Ru2PtNi (P4mm) by DFT-r2SCAN => in-plane ρ0 × λ (⊥ c) 4.354 10⁻¹⁶ Ω m², out-of-plane (c-axis) ρλ product 7.663 10⁻¹⁶ Ω m²